Computed values

* Ca₄Mn₃Zn (space group Pmm2), under 4.5 GPa: BEEF-vdW magnetic moment per atom 1.26 Bohr magnetons per atom
* UFe4Si4 (space group I4/m), +3.6% biaxial strain in the (001) plane, other dimensions held: HISS (remark: not the ground state) magnetic moment per atom 0.26 Bohr magnetons per atom